Simulation summary

wurtzite GaN alloyed with Y at 8.33% of the cation sites, (0001) thin film, in-plane biaxial strain +3%, one Ga44Y4N48 quasirandom supercell, homogeneous ferroelectric switching along the path through the planar h-BN-like configuration | r2SCAN meta-GGA (remark: not checked against measurements) | switching barrier 376.9 meV per formula unit | energy of the reversed state relative to the start, with the dopants left in place 0.4 meV per formula unit
wurtzite GaN alloyed with Yb at 8.33% of the cation sites, zero stress, one Ga44Yb4N48 SQS supercell, best unconstrained minimum-energy path found for switching 48 f.u. | HSE06 on r²SCAN+rVV10 geometries (remark: not checked against measurements) | switching barrier 94.1 meV per formula unit
Hf0.5Zr0.5O2 (Pca2₁) doped with Ge at 6.25% of the cation sublattice, (001) film, +2% biaxial strain, one Hf15Zr15Ge2O64 SQS, lowest-barrier unconstrained switching path found, 32 f.u. | r²SCAN+rVV10 (remark: not checked against measurements; the path passes a structure below both polar states; its saddle is one of uniform reversal) | switching barrier 0.8 meV per formula unit
wurtzite AlN with Gd on 16.7% of the cation sites, (0001) film at +2% biaxial strain, one quasi-random Al40Gd8N48 cell, lowest unconstrained path found for polarization reversal in 48 formula units | r2SCAN meta-GGA (remark: not checked against measurements) | switching barrier 57.0 meV per formula unit
polar orthorhombic (Pca21) ZrO2 with Y on 3.12% of the cation sites and Nb on 3.12% of the cation sites, stress-free, one quasi-random Zr30YNbO64 cell, uniform polarization reversal with oxygen crossing the cation planes, through Pbcm | r2SCAN meta-GGA (remark: not checked against measurements) | switching barrier 141.0 meV per formula unit | energy of the reversed state relative to the start, with the dopants left in place 0.3 meV per formula unit | spontaneous polarization (half the charge switched along c) 68.2 μC/cm²
polar orthorhombic (Pca21) ZrO2 with Ce on 6.25% of the cation sites, (001) film at -3% biaxial strain, one quasi-random Zr30Ce2O64 cell, uniform polarization reversal with oxygen crossing the cation planes, through Pbcm | HSE06 on r²SCAN+rVV10 geometries (remark: not checked against measurements) | switching barrier 118.2 meV per formula unit
vacancy-compensated Fe-doped Pca2₁ HfO2, Fe on 6.25% of cation sites and vacancies on 1.56% of O sites, stress-free boundary conditions, one quasirandom Hf30Fe2O63 simulation cell, whole-cell polarization switching that swaps polar and spacer layers | HSE06 on r²SCAN+rVV10 geometries (remark: not checked against measurements; may be too low, as this method's own top may lie elsewhere; another path to the same state is lower) | switching barrier 41.9 meV per formula unit
wurtzite AlN alloyed with La at 16.7% of the cation sites, (0001) thin film, in-plane biaxial strain 0%, one Al40La8N48 quasirandom supercell, homogeneous ferroelectric switching along the path through the planar h-BN-like configuration | DFT-LDA (remark: not checked against measurements) | switching barrier 424.4 meV per formula unit | energy of the reversed state relative to the start, with the dopants left in place 10.9 meV per formula unit | spontaneous polarization (half the charge switched along c) 123.1 μC/cm²
Hf0.5Zr0.5O2 (Pca2₁) doped with Si at 3.12% of the cation sublattice, stress-free, one Zr16Hf15SiO64 SQS, homogeneous ferroelectric reversal, oxygen shifting across the cation planes via the Pbcm phase | GGA-PBEsol (remark: not checked against measurements) | switching barrier 158.1 meV per formula unit | energy of the reversed state relative to the start, with the dopants left in place -0.1 meV per formula unit | spontaneous polarization (half the charge switched along c) 71.3 μC/cm²
polar orthorhombic (Pca21) Hf0.5Zr0.5O2 with Ce on 6.25% of the cation sites, (001) film at +2% biaxial strain, one quasi-random Hf15Zr15Ce2O64 cell, uniform polarization reversal with oxygen crossing the cation planes, through Pbcm | HSE06 on r²SCAN+rVV10 geometries (remark: not checked against measurements) | switching barrier 192.8 meV per formula unit
cation-codoped polar orthorhombic Hf0.5Zr0.5O2 containing Ga (3.12% of cation sites) and Ta (3.12% of cation sites), zero stress, one Hf15Zr15GaTaO64 SQS supercell, best unconstrained minimum-energy path found for switching 32 f.u. | DFT-LDA (remark: not checked against measurements) | switching barrier 33.8 meV per formula unit
wurtzite ZnO alloyed with Mg at 33.3% of the cation sites, stress-free, one Zn32Mg16O48 SQS, homogeneous ferroelectric reversal along the path through the layered-hexagonal nonpolar reference | DFT-LDA (remark: not checked against measurements) | switching barrier 56.4 meV per formula unit | energy of the reversed state relative to the start, with the dopants left in place -0.1 meV per formula unit
Hf0.5Zr0.5O2, polar orthorhombic phase (Pca21), (111) film, +1% biaxial strain, one Hf16Zr16O64 SQS, lowest-barrier unconstrained switching path found, 32 f.u. | GGA-PBEsol (remark: not checked against measurements) | switching barrier 54.7 meV per formula unit
wurtzite ZnO with Cd on 16.7% of the cation sites, stress-free, one quasi-random Zn40Cd8O48 cell, lowest unconstrained path found for polarization reversal in 48 formula units | DFT-LDA (remark: not checked against measurements) | switching barrier 59.7 meV per formula unit
polar orthorhombic (Pca21) ZrO2 with Gd on 6.25% of the cation sites and compensating vacancies on 1.56% of the O sites, (111) film at +1% biaxial strain, one quasi-random Zr30Gd2O63 cell, uniform polarization reversal with the polar and spacer layers swapping roles | r2SCAN meta-GGA (remark: not checked against measurements) | switching barrier 16.1 meV per formula unit | energy of the reversed state relative to the start, with the dopants left in place -0.2 meV per formula unit | spontaneous polarization (half the charge switched along c) 43.2 μC/cm²
wurtzite Al0.75Sc0.25N alloyed with Ga at 8.33% of the cation sites, stress-free, one Al32Sc12Ga4N48 SQS, homogeneous ferroelectric reversal along the path through the layered-hexagonal nonpolar reference | r²SCAN+rVV10 (remark: not checked against measurements) | switching barrier 139.5 meV per formula unit | energy of the reversed state relative to the start, with the dopants left in place 5.3 meV per formula unit
wurtzite AlN alloyed with Sc at 33.3% of the cation sites, (0001) film, +1% biaxial strain, one Al32Sc16N48 SQS, lowest-barrier unconstrained switching path found, 48 f.u. | GGA-PBEsol (remark: not checked against measurements) | switching barrier 52.2 meV per formula unit
scandium-doped wurtzite AlN (50% of cation sites) with dopants only in alternate basal planes, Al24Sc24N48 cell at zero stress, uniform ferroelectric switching through the h-BN-like structure | DFT-LDA (remark: not checked against measurements) | switching barrier 31.3 meV per formula unit | energy of the reversed state relative to the start, with the dopants left in place 0.0 meV per formula unit
Pca2_1 Hf0.5Zr0.5O2:(Y,Gd) with 6.25% Y and 6.25% Gd on the cation sublattice and 3.12% charge-compensating V_O on the O sublattice, zero stress, one Hf14Zr14Y2Gd2O62 SQS supercell, best unconstrained minimum-energy path found for switching 32 f.u. | r2SCAN meta-GGA (remark: not checked against measurements) | switching barrier 66.5 meV per formula unit
wurtzite Al0.67Sc0.33N alloyed with Gd at 8.33% of the cation sites, stress-free, one Al28Sc16Gd4N48 SQS, homogeneous ferroelectric reversal along the path through the layered-hexagonal nonpolar reference | DFT-LDA (remark: not checked against measurements) | switching barrier 67.3 meV per formula unit | energy of the reversed state relative to the start, with the dopants left in place 5.2 meV per formula unit
polar o-phase of HfO2 (Pca2_1) with Si substituting 3.12% of the cations and 3.12% of the O sites left vacant without charge compensation, 0 GPa, one Hf31SiO62 quasirandom supercell, spatially uniform +P to −P switching, tetragonal pathway | r²SCAN+rVV10 (remark: not checked against measurements; the tetragonal structure is distorted) | switching barrier 63.2 meV per formula unit | energy of the reversed state relative to the start, with the dopants left in place 17.4 meV per formula unit | spontaneous polarization (half the charge switched along c) 51.3 μC/cm²
HfO2, polar orthorhombic phase (Pca21), (011) film, +1% biaxial strain, homogeneous switching via Pbcm with O crossing the cation planes | r2SCAN meta-GGA (remark: not checked against measurements) | switching barrier 182.5 meV per formula unit | spontaneous polarization (half the charge switched along c) 70.9 μC/cm²
wurtzite-structure AlN, (0001) film, -3% biaxial strain, homogeneous polarization switching via the h-BN-like structure | HSE06 on r²SCAN+rVV10 geometries (remark: not checked against measurements) | switching barrier 700.5 meV per formula unit
HfO2 (Pca2₁) doped with Si at 6.25% of the cation sublattice, (111) film, +1% biaxial strain, one Hf30Si2O64 SQS, lowest-barrier unconstrained switching path found, 32 f.u. | r²SCAN+rVV10 (remark: not checked against measurements; the path passes a structure below both polar states; the saddle is unconfirmed) | switching barrier 9.9 meV per formula unit
wurtzite ZnO alloyed with Mg at 58.3% of the cation sites, zero stress, one Mg28Zn20O48 SQS supercell, best unconstrained minimum-energy path found for switching 48 f.u. | DFT-LDA (remark: not checked against measurements; its saddle is one of uniform reversal) | switching barrier 22.8 meV per formula unit
vacancy-compensated Al-doped Pca2₁ HfO2, Al on 6.25% of cation sites and vacancies on 1.56% of O sites, (001) film, 0% biaxial strain, one Hf30Al2O63 SQS, lowest-barrier unconstrained switching path found, 32 f.u. | GGA-PBEsol (remark: not checked against measurements) | switching barrier 30.4 meV per formula unit
wurtzite-structure AlN containing 8.33 at.% calcium and 8.33 at.% silicon relative to total cations, (0001) thin film, in-plane biaxial strain -2%, one Al40Ca4Si4N48 quasirandom supercell, homogeneous ferroelectric switching along the path through the planar h-BN-like configuration | r2SCAN meta-GGA (remark: not checked against measurements) | switching barrier 629.9 meV per formula unit | energy of the reversed state relative to the start, with the dopants left in place 1.3 meV per formula unit | spontaneous polarization (half the charge switched along c) 141.9 μC/cm²
wurtzite-structure ZnO containing 8.33 at.% lithium and 8.33 at.% gallium relative to total cations, zero stress, one Zn40Li4Ga4O48 SQS supercell, best unconstrained minimum-energy path found for switching 48 f.u. | r²SCAN+rVV10 (remark: not checked against measurements) | switching barrier 53.1 meV per formula unit
wurtzite AlN alloyed with Ga at 16.7% of the cation sites, zero stress, one Al40Ga8N48 SQS supercell, best unconstrained minimum-energy path found for switching 48 f.u. | r2SCAN meta-GGA (remark: not checked against measurements) | switching barrier 93.3 meV per formula unit
Hf0.5Zr0.5O2 (Pca2₁) doped with Si at 6.25% of the cation sublattice, uniform cation-plane-crossing switching path through Pbcm (oxygen crosses), (111) film, ε_biax = -1%, one quasirandom Hf15Zr15Si2O64 cell | GGA-PBEsol (remark: not checked against measurements) | switching barrier 167.9 meV per formula unit | energy of the reversed state relative to the start, with the dopants left in place -3.1 meV per formula unit | spontaneous polarization (half the charge switched along c) 79.0 μC/cm²
vacancy-compensated Mg-doped Pca2₁ ZrO2, Mg on 3.12% of cation sites and vacancies on 1.56% of O sites, (111) film, 0% biaxial strain, Zr31MgO63 SQS cell, homogeneous polarization switching via the tetragonal phase | DFT-LDA (remark: not checked against measurements) | switching barrier 26.5 meV per formula unit | energy of the reversed state relative to the start, with the dopants left in place 7.4 meV per formula unit | spontaneous polarization (half the charge switched along c) 51.5 μC/cm²
wurtzite Al0.67Sc0.33N alloyed with La at 16.7% of the cation sites, zero stress, one Al24Sc16La8N48 SQS supercell, best unconstrained minimum-energy path found for switching 48 f.u. | GGA-PBEsol (remark: not checked against measurements) | switching barrier 32.3 meV per formula unit